First-principles data

Crystal  System  Functional  Remark  Result
indium zinc oxide (amorphous, 1 In per 3 Zn)  O atom (bonded to 1 In and 3 Zn at 1.96 to 2.30 Å), melt-quench model no. 5, without defects  DFT (r2SCAN)  such values missed their lab check; a learned potential made the glass  ¹⁷O C_Q 2.48 MHz; quadrupolar asymmetry 0.75
amorphous In-Ga oxide (In:Ga = 3:1)  O atom (bonded to 4 In; 3.57 Å from the defect) at an O vacancy holding one H (charge +1; as H on metal; the missing O was bonded to 4 In; nearest metals In at 2.2 Å, In at 2.4 Å, In at 2.6 Å, In at 2.7 Å and Ga at 2.9 Å)  HSE06 on r2SCAN geometries  such values missed their lab check; a learned potential made the glass  ¹⁷O C_Q 3.08 MHz
indium gallium oxide (amorphous, 2 In per 1 Ga)  O atom (bonded to 3 Ga; to 1 In and 2 Ga without the defect; 3.42 Å from the defect) at interstitial H (charge +1; as a hydroxyl; nearest metals Ga at 2.4 Å, In at 2.6 Å, Ga at 2.8 Å, Ga at 2.9 Å and In at 3.0 Å)  HSE06 on r2SCAN geometries  such values missed their lab check; a learned potential made the glass  ¹⁷O C_Q 4.62 MHz
gallium zinc oxide (amorphous, 1 Ga per 2 Zn)  O atom (bonded to 4 Zn; 2.94 Å from the defect) at an O vacancy holding one H (charge +1; as H on metal; the missing O was bonded to 1 Ga and 3 Zn; nearest metals Zn at 1.7 Å, Zn at 2.3 Å, Zn at 2.5 Å, Zn at 2.6 Å and Ga at 3.3 Å)  LAK on r2SCAN geometries  such values missed their lab check; a learned potential made the glass; includes a lasting rearrangement of the glass; the sign means little, as η is near 1  ¹⁷O C_Q 1.41 MHz
amorphous In-Ga-Zn oxide (In:Ga:Zn = 2:3:1)  O atom (bonded to 2 In, 1 Ga and 1 Zn; 3.14 Å from the defect) at interstitial H (charge +1; as a hydroxyl; nearest metals Ga at 2.3 Å, Ga at 2.5 Å, Ga at 2.5 Å, Ga at 2.9 Å and Zn at 3.0 Å)  DFT (r2SCAN)  such values missed their lab check; a learned potential made the glass; includes a lasting rearrangement of the glass  ¹⁷O C_Q -3.15 MHz; quadrupolar asymmetry 0.89
amorphous 2:1:2 indium-gallium-zinc oxide  O atom (bonded to 2 In, 1 Ga and 1 Zn; 2.96 Å from the defect) at an O vacancy (charge 0; the missing O was bonded to 2 Ga and 1 Zn; nearest metals Ga at 1.3 Å, Zn at 1.9 Å, Ga at 2.7 Å, Zn at 2.8 Å and In at 3.4 Å)  DFT (r2SCAN)  such values missed their lab check; a learned potential made the glass; includes a lasting rearrangement of the glass  ¹⁷O C_Q 2.36 MHz; quadrupolar asymmetry 0.75
gallium zinc oxide (amorphous, 2 Ga per 1 Zn)  O atom (of a hydroxyl; neighbours Ga at 1.85 Å (which has 4 O), Ga at 2.09 Å (5 O); H at 0.987 Å; 0.99 Å from the defect) at interstitial H (charge +1; as a hydroxyl; nearest metals Ga at 2.3 Å, Ga at 2.4 Å, Ga at 2.6 Å, Zn at 2.6 Å and Zn at 3.0 Å)  HSE06 on r2SCAN geometries  such values missed their lab check; a learned potential made the glass  ¹⁷O C_Q 6.39 MHz; quadrupolar asymmetry 0.32
indium zinc oxide (amorphous, 2 In per 1 Zn)  O atom (bonded to 3 In; 3.54 Å from the defect) at interstitial H (charge +1; as a hydroxyl; nearest metals In at 2.6 Å, In at 2.6 Å, In at 2.9 Å, In at 3.4 Å and In at 3.5 Å)  DFT (r2SCAN)  such values missed their lab check; a learned potential made the glass  ¹⁷O C_Q -2.91 MHz; quadrupolar asymmetry 0.88